Formula; Symmetry; System; Theory; Remark; Result
Hf2ZrAgN; P2/m; As_N, site fraction 1/6; r2SCAN+SOC; -; DOS within ~0.4 eV of EF 0.515 states/eV per atom
CuAlGe; F-43m; -; r²SCAN; -; "lattice constant a 5.747 Å; mass density 5.708 g/cm³; mean nearest-neighbour (NN) spacing 2.489 Å; minimum nearest-neighbour distance 2.489 Å"
ordered SrNi2Ge0.5Si0.5(10-10) slab; P-3m1; film 3.5 angstroms in thickness; r²SCAN; -; surface energy γ 1.59 J/m2
Mg3PtAu2(101) slab; P4/mmm; film 9.1 angstroms in thickness; rev-vdW-DF2; -; electron work function 4.03 eV
SrWO4 (strontium tungstate); C2/c; Sc_Sr, site fraction 1/4; MS-B86bl; -; "calculated largest gap near EF 3.482 eV; calculated electronic gap between occupied and empty levels 0.000 eV"
Ba2LaNbO6; C2/m; Sb_Nb, site fraction 1/4; r2SCAN+rVV10; -; substitution energy E_sub 4.23 eV
YGe2NbO8; I-4m2; Ga_Ge (site 1 of 2), site fraction 1/8; HSE06; doubtful: the run may have ended in a false, metastable or unconverged electronic or spin state; "calculated largest gap near EF 4.651 eV; total spin magnetic moment of the cell 0.250 μ_B; highest spin moment of any atom 0.018 μ_B"
MgZnO2; I-42d; Mn substituting for Zn, under +0.75% of biaxial strain in the (001) plane, 1 in 8; PBEsol; -; "total spin magnetic moment of the cell 5.001 μ_B; highest spin moment of any atom 4.271 μ_B"
MnGe2; I4/mcm; Co_Mn, site fraction 1/8; LDA; doubtful: the cells may differ in a second way, such as a distortion that only some of them made, so their differences needn't come from the stated change; "DOS within ~0.4 eV of EF 0.641 states/eV per atom; spin polarisation in the vicinity of the Fermi level -2.71 %"
SbSe; P-3m1; Cl_Se (site 3 of 3), site fraction 1/24; HSE06+D3(BJ); doubtful: it includes the strain energy of another functional's geometry; substitution energy E_sub 0.34 eV
Sr4Ca4MgAg3; P1; -; PBEsol; -; calculated Eg 0.00 eV
Y4ScS5; I4/mmm; neutral V_S (next to 6 Y), 50-atom cell, μi = μi(pure element); BEEF-vdW; doubtful: it includes the strain energy of another functional's geometry; formation energy 4.01 eV
Rh6SnPb; Cmmm; -; PBEsol; doubtful: it relaxed to a cell whose proportions differ from the given one's by over 8%; "DOS within ~0.4 eV of EF 1.105 states/eV per atom; modulus of rigidity (Hill average) 82.58 GPa; VRH-averaged elastic modulus E 220.4 GPa; highest Γ-point phonon frequency of the simulation cell 222.7 cm⁻¹; mixing energy relative to Rh3Sn and Rh3Pb in the I4/mmm structure 1.808 meV per atom; VRH Poisson's ratio 0.335"
Hf6PtBi; Pm-3; Fe_Pt, site fraction 1/4; PBEsol; -; "DOS within ~0.4 eV of EF 0.969 states/eV per atom; spin polarisation in the vicinity of the Fermi level -8.03 %; total spin magnetic moment of the cell 1.031 μ_B; highest spin moment of any atom 1.619 μ_B"
MgZnS2; P-4m2; Sb substituting for S, 1 in 16; r2SCAN+D3(BJ); -; "total spin magnetic moment of the cell 1 μ_B; highest spin moment of any atom 0.302 μ_B"
Sc5FeZn4(110) slab; P4/mmm; film 4.6 angstroms in thickness; HSE12; -; calculated Eg 0.00 eV